interstitial Hf near the interface of monoclinic HfO2(001) on amorphous SiO2 (1.1 Å into the amorphous SiO2 from interface 2, bonded to 5 O at charge +4, bonded to 6 O at charge -2) was studied in TASK (remark: one site in one model; shallow levels aren't counted; includes a wider rearrangement of the stack; the defect moves or rebonds away from this site), where its stable charge with the Fermi level at the VBM of monoclinic HfO2 equals 4 e and its stable charge with the Fermi level at the CBM of monoclinic HfO2 equals -2 e.